Calculated properties

Gd2RuO5 in C2/m
functional: r²SCAN
volumetric mass density: 7.52 g/cm3
decomposition energy (negative if stable): 28 meV/atom
cohesive energy Ec: 6.37 eV/atom